Calculated properties

(101)-oriented MgIn2Se4 surface in I-42m, #121, 10.3 Å thick by DFT (PBEsol) -> surface energy 0.49 J/m²
(100)-oriented CoPt8 surface in I4/mmm, #139, 12.4 Å thick by vdW-DF2 (remark: doubtful: it includes the strain energy of another functional's geometry) -> surface energy 1.27 J/m²
(111)-oriented Sc2Ir6B surface in Fm-3m, #225, 4.6 Å thick by DFT (PBEsol) -> surface energy 2.58 J/m²
Sc2MnRh3 in Cmmm, (100) surface, 4.4 Å film by r²SCAN+rVV10 -> surface energy 2.05 J/m²
(100)-oriented Zr2ZnIn surface in I4/mmm, #139, 6.5 Å thick by hybrid DFT (HSE06) (remark: doubtful: it includes the strain energy of another functional's geometry) -> surface energy 1.53 J/m²
(100)-oriented AgGa2AsSe2 surface in I-4m2, #119, 6.0 Å thick by DFT (PBEsol) -> surface energy 0.52 J/m²
Co4PdNi in Amm2, (110) surface, 6.4 Å film by EAM (force field) -> surface energy 2.05 J/m²
GaTaO4 in C2/m, (001) surface, 19.1 Å film by PET-MAD-S 1.6+D3(BJ) (machine-learned potential) -> surface energy 0.73 J/m²
(010)-oriented SrW2O6 surface in C2/m, #12, 8.8 Å thick by r²SCAN+rVV10 -> surface energy 1.19 J/m²
Cs2NaMnH6 in P-3m1, (11-20) surface, 9.3 Å film by MACE-MPA-0 (machine-learned potential) -> surface energy 0.21 J/m²
(100)-oriented RhPtNi2 surface in I-4m2, #119, 3.6 Å thick by PBEsol+SOC (remark: doubtful: it includes the strain energy of another functional's geometry) -> surface energy 2.49 J/m²
TlCdSb in Pnma, (010) surface, 7.4 Å film by DFT (r2SCAN) -> surface energy 0.32 J/m²
EuIr2Si2 in I4/mmm, (100) surface, 8.1 Å film by SevenNet-l3i5 (machine-learned potential) -> surface energy 1.48 J/m²
(100)-oriented Sr2Ti2Bi2OF2 surface in I4/mmm, #139, 6.1 Å thick by DFT (r2SCAN) -> surface energy 0.93 J/m²
(100)-oriented Mg2HgZnSe4 surface in I-42m, #121, 14.8 Å thick by DFT (PBEsol) -> surface energy 0.79 J/m²
(010)-oriented MgCdHg3Te5 surface in Imm2, #44, 4.6 Å thick by PET-OMAD-S (machine-learned potential) -> surface energy 0.19 J/m²
(010)-oriented Ba2Cu3O5 surface in Immm, #71, 5.9 Å thick by DFT (PBEsol) -> surface energy 0.83 J/m²
(100)-oriented MgMo2Si2 surface in P4/mbm, #127, 9.9 Å thick by rev-vdW-DF2 (remark: doubtful: it includes the strain energy of another functional's geometry) -> surface energy 2.47 J/m²
(11-20)-oriented wurtzite MgS surface, 18.1 Å thick by PET-OMAD-S (machine-learned potential) -> surface energy 0.58 J/m²
(010)-oriented Nb5Ge surface in Cmmm, #65, 13.5 Å thick by DFT (r2SCAN) -> surface energy 2.68 J/m²
(101)-oriented PdFeOTe surface in P4/nmm, #129, 3.5 Å thick by PBEsol+SOC (remark: doubtful: the cells may differ in a second way, such as a distortion that only some of them made, so their differences needn't come from the stated change) -> surface energy 0.61 J/m²
(001)-oriented TaW2Mo8 surface in C2/m, #12, 5.9 Å thick by PET-MAD-S 1.6 (machine-learned potential) -> surface energy 3.48 J/m²
(001)-oriented Ca3CrN3 surface in Cmcm, #63, 5.0 Å thick by hybrid DFT (HSE06) (remark: doubtful: it includes the strain energy of another functional's geometry) -> surface energy 0.86 J/m²
(110)-oriented ZrTi2V2N5 surface in I4/mmm, #139, 6.4 Å thick by DFT (PBEsol) -> surface energy 1.29 J/m²